Simulation summary

Within PBEsol, Al2 C2 Sc2 Si1 in R3m is found to have a formation energy per atom of 0.12 eV per atom. S1 Se3 W2 in R3m was studied in PET-OMAD-S (machine-learned potential) (remark: doubtful: it includes the strain energy of another functional's geometry), where its formation energy per atom equals -0.67 eV per atom.